{"compound": "fluorinated monoclinic HfO2(001), with 7.6 bridging F per nm²", "system": "Cl atom (in Cl3Si; bonded to Si; one of 2 alike) of reacted SiCl4 (split into Cl3Si (on Hf and O) and Cl (on Hf)), coverage 0.95 per nm²", "method": "r2SCAN ΔSCF on r2SCAN+rVV10 geometries", "remark": "its lab check passed, but had no case like this; one of several forms of this termination; the surface is metastable, as it has a lower form; other products may be lower", "Cl 2p3/2 binding energy (referenced to the vacuum level of the adsorbate-free surface, calibrated to one measured line) [eV]": 205.62}
{"compound": "fluorinated wurtzite ZnO(10-10), with 11.9 F per nm²", "system": "Cl atom (in Cl3Zr; bonded to Zr) of reacted ZrCl4 (split into Cl3F2Zr (with F2 from the slab, on O and Zn) and Cl (on Zn)), coverage 0.75 per nm²", "method": "PBEsol ΔSCF on r2SCAN+rVV10 geometries", "remark": "its lab check passed, but had no case like this; the surface is metastable, as it has a lower form; other products may be lower", "Cl 2p3/2 binding energy (referenced to the vacuum level of the adsorbate-free surface, calibrated to one measured line) [eV]": 205.06}
{"compound": "Si(100)-(2×1), with one Cl on each dimer atom", "system": "Cl atom (in Cl2S, which has no bond to the surface; bonded to S; one of 2 alike) of reacted SOCl2 (split into Cl2S (with no bond to the surface) and O (on Si)), coverage 0.85 per nm²", "method": "r2SCAN ΔSCF on r2SCAN+rVV10 geometries", "remark": "its lab check passed, but had no case like this; other products may be lower; less sure, as electrons probably drifted into a level that the hole pulls down", "Cl 2p3/2 binding energy (referenced to the vacuum level of the adsorbate-free surface, calibrated to one measured line) [eV]": 205.37}
{"compound": "bare, unpassivated amorphous Al₂O₃", "system": "Cl atom (bonded to Zr, and to Al of the surface; one of 2 alike) of intact adsorbed ZrCl4, adsorbed at a surface density of 0.90 × 10¹⁴ per cm²", "method": "HSE06 ΔSCF on r2SCAN+rVV10 geometries", "remark": "its lab check passed, but had no case like this; one small patch, and a learned potential made the glass; at best metastable, as a reacted form is lower", "Cl 2p3/2 binding energy (referenced to the vacuum level of the adsorbate-free surface, calibrated to one measured line) [eV]": 205.40}